Simulation summary

YIr<sub>2</sub>B<sub>2</sub>C(213) in I4/mmm
functional: DFT (r2SCAN)
work function: 4.1 eV

ordered AlSb<sub>0.25</sub>As<sub>0.75</sub> in P-43m
functional: hybrid DFT (HSE06)
calculated least direct gap: 1.36 eV

CuAu-I ordered In<sub>0.5</sub>Ga<sub>0.5</sub>As in P-4m2
functional: r2SCAN with spin-orbit coupling
linear coefficient of the conduction edge's spin splitting in r2SCAN: 0.07 eV Å
share of Rashba's pattern in the conduction edge's spins in r2SCAN: 0.00 %
share of the conduction edge's spins on one axis in r2SCAN: 50 %
overall share of the conduction edge's spins on one axis in r2SCAN: 50 %
valley splitting of the valence edge in r2SCAN: 0.000 meV

Zr4FeCo in I422
functional: DFT (r2SCAN)
mean ε2 of the transitions between bands from 800 to 2500 nm: 51.6
mean absorption of a small sphere in water from 700 to 1350 nm: 3.7 μm² per μm³
mean absorption of a small sphere in water from 400 to 700 nm: 13.7 μm² per μm³

Sc<sub>2</sub>TiN<sub>2</sub> in Immm
functional: phonons alone in r2SCAN, at 300 K
mean free path of electrons at 300 K in r2SCAN, with any correction for spin-orbit coupling: 4.5 nm
phonon-limited resistivity at 300 K in r2SCAN, with any correction for spin-orbit coupling: 29.90 μΩ cm

Ir2Au in P-3m1
functional: DFT (r2SCAN)
magnetic moment: 0.0 μB per atom

Y<sub>3</sub>GeTe<sub>2</sub> in Immm
functional: Ziman's formula (on r2SCAN's electron-phonon coupling, with PBEsol's spin-orbit correction)
rise of the phonon-limited resistivity with temperature at 300 K in r2SCAN, with any correction for spin-orbit coupling: 0.354 % per K

SmZnPO in R-3m
functional: hybrid DFT (HSE06)
remark: 4f moments left out
magnetic moment: 0.0 μB per atom

Ba<sub>2</sub>TeF<sub>2</sub>(116) in I4/mmm
functional: r2SCAN+rVV10
surface energy: 0.6 J/m²

wurtz-stannite Cu<sub>2</sub>CdSiS<sub>4</sub>
functional: DFT (r2SCAN)
lattice thermal conductivity along a at 300 K by the Boltzmann equation in r2SCAN: 4.34 W/(m K)
lattice thermal conductivity along b at 300 K by the Boltzmann equation in r2SCAN: 3.34 W/(m K)
lattice thermal conductivity along c at 300 K by the Boltzmann equation in r2SCAN: 4.32 W/(m K)
free path beyond which half of the heat is carried at 300 K by the Boltzmann equation in r2SCAN: 144.6 nm
mean lattice thermal conductivity with one isotope of each element at 300 K by the Boltzmann equation in r2SCAN: 4.04 W/(m K)
share of the heat-carrying phonons' scattering that is by four-phonon collisions at 300 K by the Boltzmann equation in r2SCAN: 14.0 %

Ni<sub>2</sub>CrO<sub>2</sub>(BO<sub>3</sub>) ludwigite
functional: r2SCAN+U
formation energy: -2.0 eV per atom

CsCl-type OsAl(210)
functional: DFT (PBEsol)
work function: 4.6 eV

brownmillerite Sr<sub>2</sub>In<sub>2</sub>O<sub>5</sub>
functional: HSE06, on the structure from r2SCAN
electronic permittivity in HSE06: 3.62

Na<sub>2</sub>W<sub>2</sub>O<sub>7</sub> in Cmc2<sub>1</sub>
functional: r2SCANh
remark: without LO-TO splitting
highest zone-center phonon: 992 cm⁻¹

NaMgVO4 in Cmcm
functional: r2SCAN+U
magnetic moment: 0.0 μB per atom

Ta<sub>6</sub>RhAu in Pm-3
functional: r2SCAN, from the optical spectrum
plasma energy of the free electrons: 3.16 eV

K<sub>2</sub>SiAs<sub>2</sub> in Ibam
functional: HSE06 with spin-orbit coupling
calculated band gap: 1.7 eV

AcHg<sub>2</sub>O in P2<sub>1</sub>/m
functional: DFT (r2SCAN)
shear modulus: 14 GPa
Young's modulus: 39 GPa

CaAgZn in C2/m
functional: DFT (r2SCAN)
depth of absorption at 30.4 nm by TDDFT: 16.0 nm
depth of absorption at 58.4 nm by TDDFT: 23.7 nm
reflectance at 30.4 nm by TDDFT: 1.08 %
reflectance at 58.4 nm by TDDFT: 1 %

YGaO<sub>3</sub> in R-3
functional: hybrid DFT (HSE06)
lattice thermal conductivity in its best direction at 300 K by the Boltzmann equation in HSE06: 6.03 W/(m K)

YZr4N4 in I4/m
functional: DFT (r2SCAN)
root-mean-square Fermi velocity: 5.23 10⁵ m/s
plasma frequency along a: 3.63 eV
plasma frequency along b: 3.63 eV
plasma frequency along c: 4.84 eV

Ca<sub>3</sub>Ga<sub>3</sub>Al in C2/m
functional: DFT (r2SCAN)
magnetic moment: 0.0 μB per atom

Ti<sub>2</sub>Bi in I4/mmm, NSP calculation
functional: r2SCAN+rVV10
volume: 20 Å³ per atom

Sr<sub>4</sub>Ta<sub>25</sub>O<sub>40</sub> in P2/m
functional: DFT (r2SCAN)
width of the hyperbolic range of photon energy: 0.00 eV
chroma C*: 3
lightness L*: 64
redness a*: -3
yellowness b*: -2
least plasma energy over polarisations: 1.52 eV

Ca<sub>2</sub>Ni<sub>6</sub>As<sub>5</sub> in I4/mmm
functional: DFT (r2SCAN)
volume: 16 Å³ per atom

ordered AgIn<sub>0.5</sub>Ga<sub>0.5</sub>Te<sub>2</sub> in I-4
functional: hybrid DFT (HSE06)
formation energy: -0.4 eV per atom

chalcopyrite LiAlTe<sub>2</sub>
functional: HSEsol
calculated band gap: 3.0 eV

CuIn2AsS2 in I-4m2, temperature: 300
functional: Boltzmann equation in the hybrid HSE06
mean lattice thermal conductivity at 300 K by the Boltzmann equation in HSE06: 6.50 W/(m K)
lattice thermal conductivity in its worst direction at 300 K by the Boltzmann equation in HSE06: 5.72 W/(m K)
ratio of the best direction's lattice thermal conductivity to the worst's at 300 K by the Boltzmann equation in HSE06: 1.20
mean width of the phonons, as a share of their frequency, at 300 K by the Boltzmann equation in HSE06: 2.90 %

GeSi3Te4 in R3m
functional: r2SCAN+rVV10
density: 5.43 g/cm³
energy above competing phases: 251 meV/atom
cohesive energy: 3.40 eV/atom

LaSnBO<sub>5</sub> in P3<sub>1</sub>
functional: DFT (r2SCAN)
lattice thermal conductivity in its best direction at 300 K by the Boltzmann equation in r2SCAN: 2.46 W/(m K)

Nb<sub>5</sub>Sb<sub>4</sub> in I4/m
functional: DFT (r2SCAN)
width of the hyperbolic range of photon energy: 0.00 eV
chroma C*: 2
lightness L*: 75
redness a*: 0.00
yellowness b*: 2
least plasma energy over polarisations: 2.59 eV

SrZnFe(PO<sub>4</sub>)<sub>2</sub> in P-1
functional: r2SCAN+U
density: 4.25 g/cm³
energy above competing phases: 9 meV/atom